DFT results

| Formula | Space group | Case | Method | Remark | Phonon cutoff energy [meV] |
|---|---|---|---|---|---|
| h-boron nitride | - | electrons as charge carriers | PBEsol on HSE06 bands | The power factor isn't converged with the carriers' mesh of wavevectors | 203 |
| LaAuGe | P63mc | - | r²SCAN | - | 26 |
| A15 Nb3Ir | - | - | PBEsol + SOC | - | 38 |
| chalcopyrite cadmium germanium phosphide | - | holes | PBEsol on HSE06 bands + SOC | - | 48 |
| La3Ga | Pm-3m | - | r²SCAN | - | 14 |
| Mg4RhPtSi2 | P-6m2 | - | PBEsol + SOC | - | 51 |
| δ′-dititanium nitride | I41/amd | - | r²SCAN | - | 79 |
| ordered In0.875Ga0.125P | F-43m | electrons as charge carriers | PBEsol on HSE06 bands | - | 43 |
| LiLaSn2 | Cmcm | - | PBEsol + SOC | - | 61 |
| AlB2-type tantalum diboride | P6/mmm | - | PBEsol + SOC | - | 100 |
| C49 HfSi2 | Cmcm | - | r²SCAN | - | 57 |
| Ta4C3 | R3m | - | PBEsol + SOC | - | 88 |